formula, system, method, eΦ at an adsorbate coverage of 1.0 per nm² [eV], average Bader charge per adsorbate at a coverage of 1.0 nm⁻² [e], eΦ at an adsorbate coverage of 4.0 per nm² [eV], average Bader charge per adsorbate at a coverage of 4.0 nm⁻² [e], eΦ at an adsorbate coverage of 6.0 per nm² [eV], average Bader charge per adsorbate at a coverage of 6.0 nm⁻² [e]
NH2-covered Rh(111), supercell area of 1.01 nm², rev-vdW-DF2, 4.94, -0.22, 3.71, -0.26, 3.21, -0.30